First-principles data

Formula & Symmetry & Theory & Result \\
\hline
ScZnAl2 & Ama2, no. 40 & DFT (r2SCAN) & C11 162 GPa; C12 57.2 GPa; C13 49.0 GPa; C22 150 GPa; C23 57.4 GPa; C33 167 GPa \\
Pt2B & Fddd & DFT (r2SCAN) & C11 416 GPa; C12 246 GPa; C13 145 GPa; C22 287 GPa; C23 151 GPa; C33 455 GPa \\
Zr3CoBi & P21/m & DFT (r2SCAN) & C46 -7.9 GPa \\
Y5Sc3Se8 & R-3m, no. 166 & DFT (r2SCAN) & C11 133 GPa; C12 48.1 GPa; C13 72.5 GPa; C33 111 GPa; C44 66.4 GPa; C14 -33.2 GPa \\
La2Ni4AsP3 & P-4m2, no. 115 & DFT (r2SCAN) & C11 215 GPa; C12 91.2 GPa; C13 97.6 GPa; C33 220 GPa; C44 95.1 GPa; C66 57.2 GPa \\
MgCo4(P2O7)4 & P1, no. 1 & r²SCAN+U & C44 44.7 GPa; C55 34.1 GPa; C66 27.5 GPa; C14 -0.6 GPa; C15 -6.7 GPa; C16 13.3 GPa \\
LaPtGa5 & P4/mmm, no. 123 & DFT (r2SCAN) & C11 167 GPa; C12 35.3 GPa; C13 49.5 GPa; C33 161 GPa; C44 42.2 GPa; C66 38.2 GPa \\
Sr2Pt7ZnP3 & I-4m2 & DFT (r2SCAN) & C11 212 GPa; C12 104 GPa; C13 132 GPa; C33 229 GPa; C44 68.4 GPa; C66 40.0 GPa \\
Al4As2O9 & Pbam, no. 55 & DFT (r2SCAN) & C11 179 GPa; C12 85.1 GPa; C13 69.1 GPa; C22 185 GPa; C23 76.0 GPa; C33 303 GPa \\
FeCoP2 & P21/m & DFT (r2SCAN) & C46 0.9 GPa \\
Fe3Cr12S20 & P-1, no. 2 & DFT (r2SCAN) & C11 122 GPa; C12 51.7 GPa; C13 55.3 GPa; C22 153 GPa; C23 37.0 GPa; C33 157 GPa \\
Rh4Sn3Te & Pm, no. 6 & DFT (r2SCAN) & C11 241 GPa; C12 123 GPa; C13 114 GPa; C22 198 GPa; C23 99.6 GPa; C33 165 GPa \\
SrGaAs & Pnma & r²SCAN+rVV10 & C44 25.0 GPa; C55 28.9 GPa; C66 41.6 GPa \\
SrCuSbTe3 & P21/m & r²SCAN+rVV10 & C44 18.1 GPa; C55 17.3 GPa; C66 34.5 GPa; C15 -0.8 GPa; C25 -1.3 GPa; C35 0.3 GPa \\
CdGeAsP & Cc & DFT (r2SCAN) & C44 47.3 GPa; C55 47.2 GPa; C66 26.2 GPa; C15 -0.9 GPa; C25 1.1 GPa; C35 -1.0 GPa \\
Al2C & P-3m1, no. 164 & DFT (r2SCAN) & C11 365 GPa; C12 58.9 GPa; C13 40.7 GPa; C33 234 GPa; C44 67.1 GPa; C14 27.3 GPa \\
LiAlSi2O6 & C2/c & DFT (r2SCAN) & C46 2.4 GPa \\
Sc6Ga2Al & Immm, no. 71 & DFT (r2SCAN) & C44 44.7 GPa; C55 62.1 GPa; C66 63.6 GPa \\
Ni2HfAl & P6_3/mmc, no. 194 & DFT (r2SCAN) & C11 280 GPa; C12 120 GPa; C13 114 GPa; C33 266 GPa; C44 68.1 GPa \\
K2NaGaAs2 & Ibam, no. 72 & r²SCAN+rVV10 & C44 11.3 GPa; C55 24.6 GPa; C66 13.9 GPa \\
ThCo2P2 & P4/nmm & DFT (r2SCAN) & C11 307 GPa; C12 98.6 GPa; C13 128 GPa; C33 305 GPa; C44 129 GPa; C66 87.6 GPa \\
La6Sb3AsP2 & C2/m & r²SCAN+rVV10 & C11 147 GPa; C12 24.6 GPa; C13 26.4 GPa; C22 112 GPa; C23 58.5 GPa; C33 112 GPa \\
GdRuO4 & P-1 & DFT (r2SCAN) & C45 -8.3 GPa; C46 -3.7 GPa; C56 -11.9 GPa \\
Sc4PdGaAl2 & R-3m, no. 166 & DFT (r2SCAN) & C11 162 GPa; C12 61.1 GPa; C13 45.7 GPa; C33 177 GPa; C44 32.3 GPa; C14 -25.7 GPa \\